First-principles data

r2SCAN run on Y2FePtC (P4/mmm) finished: average interband contribution to Im(ε) in the 800–2500 nm range = 22
r2SCAN run on Ti4Mn3Ir (Pmmm) finished: average interband contribution to Im(ε) in the 800–2500 nm range = 32
r2SCAN run on orthorhombic Ru₂InP (Pmmn, #59) finished: average interband contribution to Im(ε) in the 800–2500 nm range = 20
r2SCAN+rVV10 run on Hg2SnS (P21/m) finished: average interband contribution to Im(ε) in the 800–2500 nm range = 14
r2SCAN+rVV10 run on orthorhombic BaZnAs₂ (Cmcm, #63) finished: average interband contribution to Im(ε) in the 800–2500 nm range = 5.1
r2SCAN run on monoclinic ordered CaHf₀.₅Zr₀.₅P₂ (P2/m, #10) finished: average interband contribution to Im(ε) in the 800–2500 nm range = 8.8
r2SCAN run on orthorhombic Pt₂TiGa (Pmmn, #59) finished: average interband contribution to Im(ε) in the 800–2500 nm range = 30
r2SCAN run on orthorhombic NbPt₂Cu (Pmmn, #59) finished: average interband contribution to Im(ε) in the 800–2500 nm range = 25